Relaxed structures from a DFT study of Na at the coincidence interface of Cu(111) with bcc Ta(110)

They can include metastable forms and reference structures, such as a clean host or a free molecule. Learned potentials proposed many of the starting structures, and made any amorphous part.

A periodic cell (Cu97NaTa40), relaxed in r2SCAN with the first 24 atoms held:
138
Lattice="7.5846 4.379 0 -2.5282 8.7579 0 0.9129 1.7468 23.9855" pbc="T T T"
Ta 0.338 3.872 20.048
Ta 3.619 4.77 20.002
Ta 6.896 5.652 20.015
Ta 4.634 7.392 20.05
Ta -0.975 8.268 20.037
Ta 0.043 10.903 19.997
Ta 3.338 11.817 20.033
Ta 1.357 6.507 20.109
Ta 2.33 9.189 20.098
Ta 5.619 10.016 20.083
Cu 1.108 2.26 22.237
Cu 2.27 4.449 22.222
Cu 5.094 4.63 22.236
Cu 1.385 11.192 22.22
Cu 3.554 6.615 22.31
Cu 6.22 6.824 22.319
Cu 0.084 9.008 22.298
Cu 5.026 13.202 22.303
Cu 4.904 8.844 22.408
Cu 3.815 10.988 22.425
Cu 6.289 11.154 22.401
Cu 7.389 9.021 22.455
Cu 1.112 6.769 22.619
Cu 2.482 8.844 22.604
Cu 2.819 2.081 0.331
Cu 0.26 2.036 0.407
Cu 4.076 4.239 0.399
Cu 6.6 4.23 0.39
Cu -0.959 8.664 0.37
Cu 2.818 10.807 0.411
Cu 1.533 4.2 0.494
Cu 2.817 6.373 0.548
Cu 5.323 6.411 0.503
Cu 1.546 8.642 0.501
Cu 4.088 8.593 0.508
Cu 5.364 10.834 0.45
Cu -1.018 4.233 0.589
Cu 0.26 6.454 0.595
Cu 1.574 1.332 2.454
Cu 0.287 3.488 2.548
Cu 2.837 3.499 2.486
Cu 5.365 3.507 2.477
Cu 4.085 5.673 2.55
Cu 6.626 5.688 2.503
Cu 1.558 10.088 2.496
Cu 4.078 10.073 2.514
Cu 5.362 12.277 2.483
Cu -1 5.694 2.59
Cu 1.538 5.673 2.577
Cu 0.277 7.901 2.558
Cu 2.8 7.87 2.556
Cu 5.321 7.863 2.586
Cu 0.317 0.583 4.546
Cu 4.108 2.765 4.548
Cu 1.572 2.769 4.555
Cu 0.275 4.948 4.625
Cu 2.821 4.938 4.58
Cu 5.368 4.957 4.563
Cu -0.978 7.145 4.62
Cu 1.539 7.13 4.622
Cu 4.064 7.13 4.622
Cu 6.61 7.142 4.596
Cu 0.293 9.345 4.565
Cu 2.818 9.32 4.585
Cu 5.334 9.329 4.621
Cu 4.1 11.52 4.558
Cu 0.308 2.038 6.603
Cu 2.83 2.037 6.606
Cu 1.552 4.221 6.637
Cu 4.106 4.209 6.595
Cu 6.638 4.212 6.592
Cu 1.538 8.586 6.641
Cu 2.843 10.743 6.622
Cu 0.297 6.402 6.718
Cu 2.809 6.369 6.667
Cu 5.343 6.421 6.651
Cu -0.968 8.597 6.654
Cu 4.095 8.586 6.684
Cu 6.61 8.598 6.686
Cu 5.354 10.775 6.688
Cu 2.822 3.537 8.639
Cu 6.659 5.655 8.622
Cu 2.857 12.187 8.597
Cu 0.328 3.459 8.705
Cu 4.159 5.618 8.678
Cu -0.979 10.077 8.676
Cu 1.522 10.071 8.653
Cu 5.321 12.238 8.732
Cu 1.513 5.6 8.817
Cu -0.964 5.662 8.801
Cu 0.211 7.847 8.761
Cu 5.454 7.849 8.797
Cu 4.121 10.064 8.787
Na 2.827 7.817 8.981
Cu 5.455 4.846 10.6
Cu 1.543 11.545 10.576
Cu 0.216 9.378 10.72
Cu 1.685 2.818 10.789
Cu 6.79 6.982 10.768
Cu 5.35 13.637 10.798
Cu 0.291 4.801 10.907
Cu 3.014 5.072 10.86
Cu -1.06 7.175 10.866
Cu 5.397 9.367 10.916
Cu 3.95 11.396 10.9
Cu 1.357 6.981 11.081
Cu 4.401 7.157 11.085
Cu 2.603 9.271 11.133
Ta 0.942 1.735 13.114
Ta 1.927 4.358 13.14
Ta 5.221 5.255 13.103
Ta 1.734 11.343 13.094
Ta -0.333 6.107 13.196
Ta 2.94 6.984 13.209
Ta 6.261 7.882 13.159
Ta 0.698 8.712 13.169
Ta 4.033 9.605 13.225
Ta 4.999 12.25 13.156
Ta 0.321 3.914 15.444
Ta 3.6 4.778 15.41
Ta 6.888 5.672 15.409
Ta -0.954 8.29 15.449
Ta 0.068 10.91 15.398
Ta 3.348 11.801 15.425
Ta 1.326 6.538 15.487
Ta 4.61 7.408 15.467
Ta 2.343 9.17 15.479
Ta 5.626 10.043 15.489
Ta 0.955 1.715 17.721
Ta 1.966 4.346 17.736
Ta 5.241 5.22 17.722
Ta 1.702 11.346 17.723
Ta -0.312 6.083 17.803
Ta 2.966 6.978 17.79
Ta 6.257 7.839 17.766
Ta 0.696 8.717 17.779
Ta 3.98 9.605 17.798
Ta 4.994 12.229 17.753

A periodic cell (Cu97NaTa40), relaxed in r2SCAN with the first 24 atoms held:
138
Lattice="7.5846 4.379 0 -2.5282 8.7579 0 0.9129 1.7468 23.9855" pbc="T T T"
Ta 0.338 3.872 20.048
Ta 3.619 4.77 20.002
Ta 6.896 5.652 20.015
Ta 4.634 7.392 20.05
Ta -0.975 8.268 20.037
Ta 0.043 10.903 19.997
Ta 3.338 11.817 20.033
Ta 1.357 6.507 20.109
Ta 2.33 9.189 20.098
Ta 5.619 10.016 20.083
Cu 1.108 2.26 22.237
Cu 2.27 4.449 22.222
Cu 5.094 4.63 22.236
Cu 1.385 11.192 22.22
Cu 3.554 6.615 22.31
Cu 6.22 6.824 22.319
Cu 0.084 9.008 22.298
Cu 5.026 13.202 22.303
Cu 4.904 8.844 22.408
Cu 3.815 10.988 22.425
Cu 6.289 11.154 22.401
Cu 7.389 9.021 22.455
Cu 1.112 6.769 22.619
Cu 2.482 8.844 22.604
Cu 2.809 2.1 0.331
Cu 0.252 2.055 0.411
Cu 6.591 4.248 0.389
Cu 4.065 4.257 0.396
Cu -0.969 8.683 0.37
Cu 2.808 10.824 0.41
Cu 5.352 10.851 0.449
Cu 1.522 4.221 0.497
Cu 5.313 6.429 0.503
Cu 4.078 8.611 0.51
Cu 1.535 8.66 0.497
Cu -1.029 4.252 0.587
Cu 2.807 6.394 0.551
Cu 0.246 6.473 0.594
Cu 1.558 1.365 2.462
Cu 2.816 3.537 2.486
Cu 5.345 3.539 2.473
Cu 4.067 5.704 2.546
Cu 6.609 5.721 2.503
Cu 1.538 10.121 2.497
Cu 4.057 10.105 2.515
Cu 5.343 12.311 2.481
Cu 0.269 3.523 2.55
Cu -1.025 5.726 2.591
Cu 1.516 5.71 2.577
Cu 0.258 7.939 2.554
Cu 2.78 7.905 2.556
Cu 5.303 7.897 2.584
Cu 4.069 2.822 4.536
Cu 0.293 0.629 4.55
Cu 1.547 2.818 4.559
Cu 0.242 4.999 4.622
Cu 2.787 5 4.583
Cu 5.345 4.998 4.559
Cu -1.002 7.2 4.607
Cu 1.509 7.186 4.626
Cu 4.037 7.169 4.607
Cu 6.586 7.191 4.593
Cu 0.276 9.39 4.586
Cu 2.787 9.368 4.592
Cu 5.295 9.37 4.63
Cu 4.072 11.566 4.553
Cu 0.279 2.099 6.603
Cu 2.797 2.098 6.62
Cu 1.513 4.29 6.63
Cu 4.052 4.293 6.587
Cu 6.613 4.255 6.599
Cu 5.322 6.463 6.624
Cu 2.78 10.839 6.595
Cu 0.25 6.466 6.703
Cu 2.763 6.462 6.678
Cu 1.536 8.645 6.699
Cu 4.034 8.611 6.683
Cu -0.984 8.66 6.664
Cu 6.555 8.667 6.692
Cu 5.328 10.844 6.667
Cu 2.778 3.603 8.64
Cu 5.288 3.586 8.58
Cu 6.616 5.722 8.606
Cu 1.491 1.397 8.698
Cu 0.283 3.551 8.687
Cu 4.049 5.797 8.669
Cu 1.429 10.092 8.692
Cu 5.336 12.343 8.736
Cu -0.927 5.736 8.814
Cu 1.535 5.713 8.78
Cu 0.246 7.921 8.79
Cu 5.383 7.876 8.757
Cu 2.723 7.846 8.87
Na 4.023 10.082 8.947
Cu 5.349 4.993 10.546
Cu 4.014 2.867 10.584
Cu 6.705 7.096 10.733
Cu 1.602 2.872 10.783
Cu 0.12 9.476 10.792
Cu 5.227 13.705 10.829
Cu 0.349 4.899 10.867
Cu 2.953 5.129 10.854
Cu -1.063 7.277 10.881
Cu 4.243 7.331 10.93
Cu 1.414 7.095 10.966
Cu 2.523 9.276 11.088
Cu 5.52 9.46 11.066
Cu 3.84 11.556 11.086
Ta 0.958 1.703 13.119
Ta 1.961 4.317 13.139
Ta 5.271 5.199 13.072
Ta 1.738 11.292 13.104
Ta -0.285 6.064 13.183
Ta 2.963 6.936 13.178
Ta 6.248 7.838 13.162
Ta 0.713 8.666 13.187
Ta 4.005 9.567 13.217
Ta 5.078 12.2 13.21
Ta 0.333 3.887 15.44
Ta 3.624 4.75 15.402
Ta 6.899 5.644 15.402
Ta 0.077 10.886 15.408
Ta 3.363 11.769 15.436
Ta 1.349 6.508 15.478
Ta 4.618 7.378 15.457
Ta -0.927 8.262 15.467
Ta 2.356 9.137 15.483
Ta 5.64 10.009 15.483
Ta 0.958 1.705 17.724
Ta 1.972 4.335 17.734
Ta 5.249 5.205 17.717
Ta 1.706 11.335 17.731
Ta -0.303 6.069 17.805
Ta 2.976 6.965 17.782
Ta 6.262 7.827 17.761
Ta 0.705 8.702 17.782
Ta 3.986 9.593 17.802
Ta 5.003 12.215 17.757

A periodic cell (Cu97NaTa40), relaxed in r2SCAN with the first 24 atoms held:
138
Lattice="7.5846 4.379 0 -2.5282 8.7579 0 0.9129 1.7468 23.9855" pbc="T T T"
Ta 0.338 3.872 20.048
Ta 3.619 4.77 20.002
Ta 6.896 5.652 20.015
Ta 4.634 7.392 20.05
Ta -0.975 8.268 20.037
Ta 0.043 10.903 19.997
Ta 3.338 11.817 20.033
Ta 1.357 6.507 20.109
Ta 2.33 9.189 20.098
Ta 5.619 10.016 20.083
Cu 1.108 2.26 22.237
Cu 2.27 4.449 22.222
Cu 5.094 4.63 22.236
Cu 1.385 11.192 22.22
Cu 3.554 6.615 22.31
Cu 6.22 6.824 22.319
Cu 0.084 9.008 22.298
Cu 5.026 13.202 22.303
Cu 4.904 8.844 22.408
Cu 3.815 10.988 22.425
Cu 6.289 11.154 22.401
Cu 7.389 9.021 22.455
Cu 1.112 6.769 22.619
Cu 2.482 8.844 22.604
Cu 2.801 2.109 0.332
Cu 0.244 2.063 0.41
Cu 4.056 4.267 0.398
Cu 6.582 4.256 0.388
Cu -0.978 8.691 0.369
Cu 2.8 10.833 0.409
Cu 5.344 10.859 0.45
Cu 1.517 4.231 0.502
Cu 5.304 6.438 0.499
Cu 4.069 8.621 0.51
Cu 1.525 8.669 0.498
Cu -1.036 4.26 0.587
Cu 2.797 6.405 0.552
Cu 0.237 6.482 0.591
Cu 1.543 1.382 2.46
Cu 2.805 3.553 2.496
Cu 5.329 3.556 2.476
Cu 4.047 5.726 2.544
Cu 6.594 5.736 2.498
Cu 1.525 10.14 2.497
Cu 4.04 10.121 2.517
Cu 5.325 12.325 2.482
Cu 0.258 3.539 2.551
Cu -1.04 5.742 2.588
Cu 1.501 5.729 2.579
Cu 2.761 7.925 2.558
Cu 5.287 7.909 2.579
Cu 0.237 7.953 2.557
Cu 0.272 0.651 4.542
Cu 5.309 5.031 4.541
Cu 1.532 2.84 4.565
Cu 4.06 2.841 4.561
Cu 0.223 5.023 4.62
Cu 2.767 5.027 4.586
Cu -1.035 7.214 4.617
Cu 1.48 7.212 4.628
Cu 4.006 7.208 4.613
Cu 6.569 7.208 4.586
Cu 0.261 9.421 4.574
Cu 2.764 9.397 4.603
Cu 5.272 9.379 4.616
Cu 4.047 11.587 4.558
Cu 0.262 2.111 6.605
Cu 2.792 2.129 6.636
Cu 1.491 4.322 6.628
Cu 4.027 4.325 6.595
Cu 6.551 4.314 6.563
Cu 5.277 6.513 6.607
Cu -1.001 8.699 6.634
Cu 0.199 6.502 6.718
Cu 2.729 6.501 6.676
Cu 1.497 8.677 6.693
Cu 3.998 8.668 6.72
Cu 6.542 8.676 6.667
Cu 5.276 10.825 6.658
Cu 2.788 10.856 6.651
Cu 5.196 3.549 8.602
Cu 6.538 5.842 8.58
Cu 1.506 1.464 8.695
Cu 0.252 3.591 8.669
Cu 2.728 3.656 8.655
Cu 4.025 5.828 8.658
Cu 1.476 10.128 8.731
Cu -0.983 5.725 8.8
Cu 1.5 5.773 8.774
Cu 0.294 7.959 8.805
Cu 5.292 8.009 8.756
Na 5.239 12.31 8.849
Cu 2.76 7.916 8.858
Cu 3.939 10.06 8.873
Cu 5.325 5.01 10.519
Cu 3.914 2.935 10.647
Cu 6.636 7.165 10.671
Cu 1.506 2.913 10.791
Cu 2.914 5.171 10.839
Cu 0.098 9.535 10.799
Cu 0.29 4.966 10.861
Cu 4.218 7.356 10.945
Cu 5.405 9.565 10.946
Cu 7.698 5.044 10.961
Cu 1.458 7.145 10.953
Cu -0.975 7.341 11.007
Cu 2.56 9.343 10.994
Cu 3.763 11.518 11.051
Ta 1.971 4.305 13.131
Ta 5.294 5.184 13.056
Ta 6.277 7.835 13.123
Ta 1.76 11.272 13.135
Ta 1.008 1.682 13.162
Ta -0.287 6.046 13.208
Ta 2.981 6.914 13.187
Ta 0.746 8.646 13.173
Ta 4.008 9.535 13.199
Ta 5.057 12.17 13.201
Ta 0.341 3.878 15.431
Ta 3.636 4.74 15.401
Ta 6.906 5.63 15.404
Ta 4.639 7.367 15.45
Ta 0.092 10.873 15.418
Ta 3.374 11.754 15.444
Ta 1.36 6.495 15.485
Ta -0.92 8.246 15.463
Ta 2.37 9.121 15.481
Ta 5.639 9.995 15.484
Ta 0.962 1.698 17.724
Ta 1.975 4.33 17.736
Ta 5.253 5.203 17.719
Ta 1.71 11.331 17.732
Ta -0.299 6.065 17.803
Ta 2.982 6.96 17.781
Ta 6.268 7.823 17.757
Ta 0.71 8.697 17.785
Ta 3.991 9.587 17.801
Ta 5.007 12.209 17.762

A periodic cell (Cu97NaTa40), relaxed in r2SCAN with the first 24 atoms held:
138
Lattice="7.5846 4.379 0 -2.5282 8.7579 0 0.9129 1.7468 23.9855" pbc="T T T"
Ta 0.338 3.872 20.048
Ta 3.619 4.77 20.002
Ta 6.896 5.652 20.015
Ta 4.634 7.392 20.05
Ta -0.975 8.268 20.037
Ta 0.043 10.903 19.997
Ta 3.338 11.817 20.033
Ta 1.357 6.507 20.109
Ta 2.33 9.189 20.098
Ta 5.619 10.016 20.083
Cu 1.108 2.26 22.237
Cu 2.27 4.449 22.222
Cu 5.094 4.63 22.236
Cu 1.385 11.192 22.22
Cu 3.554 6.615 22.31
Cu 6.22 6.824 22.319
Cu 0.084 9.008 22.298
Cu 5.026 13.202 22.303
Cu 4.904 8.844 22.408
Cu 3.815 10.988 22.425
Cu 6.289 11.154 22.401
Cu 7.389 9.021 22.455
Cu 1.112 6.769 22.619
Cu 2.482 8.844 22.604
Cu 2.829 2.065 0.334
Cu 0.27 2.018 0.406
Cu 4.085 4.223 0.399
Cu 6.608 4.214 0.388
Cu -0.949 8.646 0.369
Cu 2.828 10.791 0.414
Cu 5.374 10.816 0.45
Cu 1.541 4.182 0.491
Cu 2.825 6.355 0.544
Cu 5.332 6.394 0.503
Cu 1.556 8.626 0.505
Cu 4.098 8.576 0.508
Cu -1.006 4.216 0.588
Cu 0.27 6.436 0.599
Cu 1.594 1.296 2.452
Cu 0.305 3.454 2.546
Cu 2.854 3.471 2.487
Cu 5.381 3.478 2.478
Cu 4.1 5.642 2.55
Cu 6.643 5.657 2.501
Cu 4.096 10.041 2.515
Cu 1.577 10.058 2.502
Cu 5.378 12.246 2.476
Cu 1.556 5.639 2.576
Cu -0.985 5.658 2.595
Cu 2.819 7.837 2.557
Cu 5.342 7.832 2.585
Cu 0.296 7.868 2.559
Cu 0.344 0.538 4.541
Cu 1.602 2.711 4.542
Cu 4.131 2.729 4.55
Cu 0.299 4.896 4.622
Cu 2.845 4.902 4.591
Cu 5.391 4.914 4.564
Cu -0.965 7.102 4.604
Cu 1.568 7.08 4.62
Cu 4.1 7.091 4.618
Cu 6.638 7.096 4.599
Cu 0.331 9.287 4.575
Cu 2.843 9.274 4.589
Cu 5.352 9.277 4.639
Cu 4.123 11.477 4.553
Cu 0.346 1.978 6.604
Cu 1.589 4.134 6.619
Cu 4.127 4.179 6.615
Cu -0.934 8.539 6.648
Cu 0.35 10.713 6.595
Cu 2.867 10.704 6.604
Cu 4.145 12.919 6.585
Cu 0.292 6.345 6.669
Cu 2.872 6.342 6.673
Cu 5.395 6.358 6.653
Cu 1.598 8.484 6.673
Cu 4.111 8.519 6.717
Cu 6.648 8.541 6.706
Cu 5.366 10.716 6.686
Cu 2.919 3.372 8.613
Cu 6.707 5.579 8.635
Cu 1.616 9.913 8.643
Cu 2.904 12.137 8.583
Cu 0.306 3.359 8.738
Cu 4.235 5.606 8.745
Cu 0.291 7.826 8.748
Cu -0.932 10.025 8.667
Cu 5.372 12.165 8.721
Cu -1.001 5.599 8.79
Cu 5.415 7.791 8.795
Cu 4.095 9.962 8.789
Na 1.62 5.567 8.934
Cu 2.909 7.803 8.852
Cu 1.639 11.408 10.536
Cu 5.561 4.726 10.638
Cu 0.267 9.335 10.712
Cu 1.747 2.802 10.785
Cu 6.752 6.894 10.813
Cu -0.985 7.098 10.824
Cu 5.447 13.597 10.78
Cu 4.282 7.104 10.941
Cu 5.395 9.287 10.915
Cu 4.043 11.32 10.874
Cu 0.232 4.702 11.03
Cu 2.695 9.139 10.972
Cu 3.197 4.905 11.057
Cu 1.449 6.975 11.114
Ta 0.916 1.775 13.106
Ta 5.233 5.308 13.113
Ta 1.696 11.407 13.068
Ta 4.983 12.288 13.139
Ta 1.882 4.399 13.188
Ta -0.344 6.16 13.201
Ta 2.97 7.013 13.224
Ta 6.221 7.928 13.173
Ta 0.718 8.757 13.16
Ta 3.978 9.656 13.195
Ta 3.593 4.808 15.426
Ta 6.882 5.701 15.412
Ta -0.959 8.317 15.436
Ta 0.056 10.939 15.389
Ta 3.334 11.832 15.415
Ta 0.299 3.943 15.459
Ta 1.319 6.573 15.492
Ta 4.6 7.445 15.476
Ta 2.333 9.203 15.472
Ta 5.604 10.077 15.48
Ta 0.952 1.726 17.72
Ta 1.959 4.358 17.744
Ta 5.24 5.23 17.727
Ta 1.696 11.362 17.721
Ta 4.992 12.242 17.748
Ta -0.319 6.1 17.806
Ta 2.962 6.991 17.794
Ta 6.251 7.853 17.769
Ta 0.693 8.731 17.77
Ta 3.971 9.622 17.794

A periodic cell (Cu97NaTa40), relaxed in r2SCAN with the first 24 atoms held:
138
Lattice="7.5846 4.379 0 -2.5282 8.7579 0 0.9129 1.7468 23.9855" pbc="T T T"
Ta 0.338 3.872 20.048
Ta 3.619 4.77 20.002
Ta 6.896 5.652 20.015
Ta 4.634 7.392 20.05
Ta -0.975 8.268 20.037
Ta 0.043 10.903 19.997
Ta 3.338 11.817 20.033
Ta 1.357 6.507 20.109
Ta 2.33 9.189 20.098
Ta 5.619 10.016 20.083
Cu 1.108 2.26 22.237
Cu 2.27 4.449 22.222
Cu 5.094 4.63 22.236
Cu 1.385 11.192 22.22
Cu 3.554 6.615 22.31
Cu 6.22 6.824 22.319
Cu 0.084 9.008 22.298
Cu 5.026 13.202 22.303
Cu 4.904 8.844 22.408
Cu 3.815 10.988 22.425
Cu 6.289 11.154 22.401
Cu 7.389 9.021 22.455
Cu 1.112 6.769 22.619
Cu 2.482 8.844 22.604
Cu 2.823 2.1 0.329
Cu 0.268 2.055 0.409
Cu 6.606 4.247 0.39
Cu 4.081 4.257 0.396
Cu -0.954 8.683 0.37
Cu 2.823 10.822 0.409
Cu 5.369 10.851 0.449
Cu 1.539 4.221 0.497
Cu 2.823 6.393 0.549
Cu 5.329 6.429 0.502
Cu 4.093 8.611 0.508
Cu 1.549 8.658 0.5
Cu -1.013 4.251 0.589
Cu 0.262 6.472 0.597
Cu 1.586 1.363 2.459
Cu 0.3 3.522 2.548
Cu 2.847 3.536 2.489
Cu 5.374 3.534 2.469
Cu 4.097 5.706 2.547
Cu 6.639 5.72 2.499
Cu 1.562 10.12 2.492
Cu 4.086 10.102 2.514
Cu 5.371 12.307 2.483
Cu -0.995 5.726 2.596
Cu 1.551 5.711 2.575
Cu 0.283 7.933 2.564
Cu 2.808 7.903 2.557
Cu 5.332 7.895 2.585
Cu 0.337 0.628 4.547
Cu 4.117 2.813 4.546
Cu 5.387 4.987 4.54
Cu 1.593 2.818 4.558
Cu 0.301 5.002 4.609
Cu 2.837 5.001 4.587
Cu -0.971 7.188 4.633
Cu 1.552 7.182 4.631
Cu 4.078 7.177 4.617
Cu 6.631 7.186 4.586
Cu 0.309 9.386 4.585
Cu 2.816 9.374 4.576
Cu 5.338 9.368 4.632
Cu 4.115 11.558 4.556
Cu 0.334 2.108 6.607
Cu 2.855 2.089 6.618
Cu 1.587 4.294 6.633
Cu 4.12 4.277 6.586
Cu 6.672 4.257 6.578
Cu 5.376 6.437 6.599
Cu 6.652 8.664 6.646
Cu 2.852 10.828 6.618
Cu 0.307 6.462 6.714
Cu 2.834 6.473 6.699
Cu -0.95 8.649 6.672
Cu 1.564 8.642 6.68
Cu 4.055 8.652 6.668
Cu 5.36 10.802 6.724
Cu 2.86 3.566 8.636
Cu 5.405 3.563 8.584
Cu 6.737 5.693 8.594
Cu 1.591 1.373 8.695
Cu 0.41 3.556 8.703
Cu 4.078 5.699 8.672
Cu 1.586 10.117 8.685
Cu 1.592 5.73 8.805
Cu -0.892 5.807 8.823
Cu 2.762 7.9 8.845
Cu 0.308 7.96 8.785
Cu 4.043 10.146 8.823
Cu 5.368 12.263 8.751
Na 5.383 7.941 8.861
Cu 5.484 5.037 10.546
Cu 4.137 2.93 10.582
Cu 1.729 2.905 10.798
Cu 6.881 7.056 10.842
Cu 0.282 9.527 10.773
Cu 5.381 13.693 10.789
Cu 0.357 4.915 10.865
Cu 3.043 5.139 10.9
Cu -0.923 7.315 10.902
Cu 2.714 9.314 10.939
Cu 3.974 11.534 10.897
Cu 1.519 7.117 10.964
Cu 4.331 7.294 11.13
Cu 5.48 9.571 11.055
Ta 0.955 1.708 13.12
Ta 1.933 4.325 13.148
Ta 5.225 5.208 13.074
Ta 1.695 11.292 13.088
Ta -0.313 6.075 13.189
Ta 2.934 6.939 13.241
Ta 6.222 7.864 13.176
Ta 0.7 8.668 13.162
Ta 3.975 9.584 13.213
Ta 5.037 12.21 13.162
Ta 0.314 3.89 15.446
Ta 3.606 4.752 15.411
Ta 6.884 5.648 15.397
Ta 0.061 10.886 15.407
Ta 3.346 11.777 15.415
Ta 1.321 6.512 15.494
Ta 4.604 7.386 15.479
Ta -0.952 8.267 15.451
Ta 2.336 9.147 15.478
Ta 5.615 10.02 15.483
Ta 0.95 1.703 17.722
Ta 1.962 4.334 17.74
Ta 5.244 5.206 17.72
Ta 1.699 11.338 17.723
Ta -0.315 6.075 17.804
Ta 2.966 6.966 17.792
Ta 6.253 7.83 17.766
Ta 0.694 8.708 17.778
Ta 3.975 9.597 17.801
Ta 4.994 12.216 17.75

A periodic cell (Cu97NaTa40), relaxed in r2SCAN with the first 24 atoms held:
138
Lattice="7.5846 4.379 0 -2.5282 8.7579 0 0.9129 1.7468 23.9855" pbc="T T T"
Ta 0.338 3.872 20.048
Ta 3.619 4.77 20.002
Ta 6.896 5.652 20.015
Ta 4.634 7.392 20.05
Ta -0.975 8.268 20.037
Ta 0.043 10.903 19.997
Ta 3.338 11.817 20.033
Ta 1.357 6.507 20.109
Ta 2.33 9.189 20.098
Ta 5.619 10.016 20.083
Cu 1.108 2.26 22.237
Cu 2.27 4.449 22.222
Cu 5.094 4.63 22.236
Cu 1.385 11.192 22.22
Cu 3.554 6.615 22.31
Cu 6.22 6.824 22.319
Cu 0.084 9.008 22.298
Cu 5.026 13.202 22.303
Cu 4.904 8.844 22.408
Cu 3.815 10.988 22.425
Cu 6.289 11.154 22.401
Cu 7.389 9.021 22.455
Cu 1.112 6.769 22.619
Cu 2.482 8.844 22.604
Cu 2.822 2.101 0.333
Cu 0.265 2.054 0.41
Cu 6.604 4.246 0.386
Cu 4.076 4.259 0.396
Cu -0.955 8.683 0.368
Cu 2.821 10.824 0.411
Cu 5.368 10.851 0.447
Cu 1.537 4.222 0.498
Cu 5.326 6.429 0.502
Cu 4.093 8.612 0.507
Cu 1.548 8.661 0.501
Cu -1.014 4.25 0.588
Cu 2.82 6.394 0.552
Cu 0.261 6.472 0.596
Cu 1.584 1.364 2.46
Cu 0.297 3.521 2.547
Cu 2.843 3.538 2.494
Cu 5.365 3.542 2.469
Cu 6.633 5.715 2.495
Cu 1.562 10.122 2.502
Cu 4.083 10.105 2.513
Cu 5.369 12.308 2.477
Cu -0.998 5.725 2.591
Cu 1.545 5.71 2.579
Cu 4.09 5.709 2.552
Cu 0.282 7.937 2.559
Cu 2.809 7.909 2.555
Cu 5.328 7.896 2.584
Cu 0.333 0.623 4.544
Cu 4.097 11.573 4.538
Cu 1.588 2.818 4.561
Cu 4.11 2.818 4.554
Cu 0.286 4.993 4.616
Cu 2.827 5.001 4.596
Cu 5.374 5.001 4.557
Cu -0.972 7.192 4.613
Cu 1.561 7.191 4.612
Cu 4.074 7.185 4.626
Cu 6.625 7.172 4.574
Cu 0.309 9.387 4.59
Cu 2.827 9.374 4.596
Cu 5.331 9.368 4.628
Cu 0.339 2.086 6.593
Cu 2.848 2.09 6.624
Cu 1.56 4.297 6.65
Cu 4.108 4.285 6.603
Cu 6.652 4.28 6.585
Cu 5.36 6.467 6.627
Cu 6.617 8.619 6.638
Cu 2.842 10.829 6.62
Cu 5.321 10.849 6.649
Cu 0.325 6.475 6.658
Cu 2.828 6.468 6.695
Cu -0.946 8.629 6.682
Cu 1.582 8.644 6.683
Cu 4.093 8.649 6.735
Cu 2.852 3.577 8.648
Cu 6.665 5.772 8.598
Cu 2.868 12.3 8.591
Cu 1.577 1.36 8.69
Cu 0.382 3.508 8.685
Cu 4.128 5.738 8.696
Cu 1.569 10.126 8.689
Cu 1.658 5.722 8.809
Cu 5.344 7.877 8.768
Cu 0.357 7.987 8.786
Cu 4.005 10.072 8.825
Cu 5.311 12.355 8.75
Na -0.952 5.751 8.859
Cu 2.839 7.891 8.866
Cu 5.476 4.991 10.574
Cu 1.598 11.669 10.595
Cu 6.763 7.152 10.712
Cu 1.695 2.881 10.794
Cu 0.26 9.529 10.776
Cu 5.336 13.775 10.795
Cu 3.037 5.123 10.908
Cu 1.473 7.107 10.941
Cu 3.998 11.5 10.869
Cu 0.421 4.881 10.962
Cu 4.303 7.299 10.976
Cu -0.975 7.396 10.985
Cu 2.677 9.309 10.981
Cu 5.455 9.487 11.074
Ta 0.967 1.703 13.118
Ta 5.207 5.215 13.086
Ta 1.702 11.29 13.097
Ta 1.951 4.326 13.173
Ta -0.327 6.071 13.195
Ta 2.953 6.952 13.193
Ta 6.24 7.843 13.155
Ta 0.71 8.66 13.165
Ta 3.984 9.581 13.231
Ta 5.003 12.218 13.164
Ta 0.315 3.893 15.444
Ta 3.606 4.755 15.421
Ta 6.884 5.649 15.395
Ta -0.954 8.262 15.448
Ta 0.064 10.884 15.408
Ta 3.344 11.777 15.425
Ta 1.331 6.514 15.484
Ta 4.607 7.386 15.464
Ta 2.338 9.142 15.482
Ta 5.616 10.018 15.488
Ta 0.952 1.703 17.722
Ta 1.962 4.336 17.74
Ta 5.242 5.208 17.72
Ta 1.7 11.337 17.728
Ta -0.315 6.075 17.803
Ta 2.967 6.968 17.79
Ta 6.257 7.83 17.764
Ta 0.694 8.705 17.777
Ta 3.977 9.595 17.801
Ta 4.993 12.218 17.753
